DFT results

AlCr₅V₆ in C2/m, substitutional Mn impurity at the vanadium site (Mn(V)) (next to 1 Al, 7 Cr and 6 V), 1 in every 12 substituted | r²SCAN-L (remark: doubtful: it includes the strain energy of another functional's geometry) | substitution energy: 0.1 eV
AlAs₂In₄P₃ in Imm2 | r²SCAN | harmonic average of the effective mass of holes over crystal directions: 0.174 m₀
δ-MoN in P6₃mc | r²SCAN | DOS near EF (about ±0.4 eV): 0.362 states/eV per atom
As₄Ga₄SZn in R3m, (11-20) surface plane, 7.9-Å-thick slab | HSE06 | calculated Eg^dir: 2.123 eV